{"formula": "ScGa2Sb3As6", "sg": "P3m1", "xc": "DFT-LDA", "remark": "doubtful: it includes the strain energy of another functional's geometry", "ΔE_f [eV atom⁻¹]": -0.04}
{"formula": "CsCl-type RuTi", "xc": "GGA-PBEsol", "second-order elastic constant C44 [GPa]": 94.01, "Poisson's ratio from the Hill-averaged bulk and shear moduli": 0.286, "isotropic aggregate V_P [km s⁻¹]": 6.685, "speed of sound (shear waves, polycrystal) [km s⁻¹]": 3.659, "Debye temperature (elastic) [K]": 502.8}
{"formula": "VSe2", "sg": "R3m", "case": "at 0.5 GPa", "xc": "HSE06+D3(BJ)", "largest local spin magnetic moment μ_spin [μB]": 1.258}
{"formula": "LaPd2Al2", "sg": "P4/nmm", "case": "+1.5% biaxial strain in the (001) plane", "xc": "GGA-PBEsol", "remark": "doubtful", "density of electronic states g(E) within roughly 0.2 eV on either side of the Fermi level [states/eV per atom]": 0.654}